Task: estimate the DFT (r2SCAN) result for Ti3Ni5(110) surface (space group P4/mmm, #123) (10.8 Å thin film).
Answer: mean distance to the nearest neighbour 2.438 Å, distance between the film's outermost nuclei 8.788 Å and shortest distance between two atoms 2.344 Å

Q: What does hybrid DFT (HSE06) give for B4 magnesium sulphide(11-20) surface (10.1 Å thin film)?
A: The mean distance to the nearest neighbour is 2.397 Å, the distance between the film's outermost nuclei is 8.230 Å and the shortest distance between two atoms is 2.353 Å.

Task: estimate the DFT (r2SCAN) result for MgYPd4Sn2(11-20) surface (space group R-3m, #166) (11.5 Å thin film).
Answer: mean distance to the nearest neighbour 2.738 Å, distance between the film's outermost nuclei 9.713 Å and shortest distance between two atoms 2.523 Å

Q: What does DFT (r2SCAN) give for CuCd2InSe4(010) surface (space group Cm, #8) (6.3 Å thin film)?
A: The mean distance to the nearest neighbour is 2.484 Å, the distance between the film's outermost nuclei is 4.741 Å and the shortest distance between two atoms is 2.369 Å.

Task: estimate the DFT (r2SCAN) result for Mo5Pt4(110) surface (space group I4/mmm, #139) (17.7 Å thin film).
Answer: mean distance to the nearest neighbour 2.686 Å, distance between the film's outermost nuclei 15.73 Å and shortest distance between two atoms 2.612 Å

Q: What does DFT (r2SCAN) give for CaNi2In2(010) surface (space group C2/m, #12) (8.0 Å thin film)?
A: The mean distance to the nearest neighbour is 2.541 Å, the distance between the film's outermost nuclei is 6.180 Å and the shortest distance between two atoms is 2.311 Å.

Q: What does DFT (r2SCAN) give for ordered In0.75Ga0.25P0.25Sb0.75(010) surface (space group Cm, #8) (4.4 Å thin film)?
A: The mean distance to the nearest neighbour is 2.564 Å, the distance between the film's outermost nuclei is 3.481 Å and the shortest distance between two atoms is 2.324 Å.

Q: What does DFT (PBEsol) give for ZrAuGe2(100) surface (space group P4/nmm, #129) (13.6 Å thin film)?
A: The mean distance to the nearest neighbour is 2.687 Å, the distance between the film's outermost nuclei is 12.33 Å and the shortest distance between two atoms is 2.617 Å.

Task: estimate the DFT (r2SCAN) result for the (100) surface of V3Mo4 (space group I4/mmm) (7.6 Å film).
Answer: mean distance to the nearest neighbour 2.539 Å, distance between the film's outermost nuclei 6.090 Å and shortest distance between two atoms 2.483 Å

Q: What does DFT (r2SCAN) give for ScMo2Al4(101) surface (space group I4/mmm, #139) (4.1 Å thin film)?
A: The mean distance to the nearest neighbour is 2.586 Å, the distance between the film's outermost nuclei is 2.516 Å and the shortest distance between two atoms is 2.241 Å.

Q: What does hybrid DFT (HSE06) give for Pb4SnS5(110) surface (space group I4/m, #87) (19.7 Å thin film)?
A: The mean distance to the nearest neighbour is 2.760 Å, the distance between the film's outermost nuclei is 18.41 Å and the shortest distance between two atoms is 2.575 Å.

Q: What does DFT (PBEsol) give for a (010) film of RhCu5 (about 7 Å thick, with Ni for the outermost Cu)?
A: The mean distance to the nearest neighbour is 2.444 Å, the height between the outermost atoms is 5.430 Å and the distance from a replaced site to the nearest atom of the rest of the film is 2.424 Å.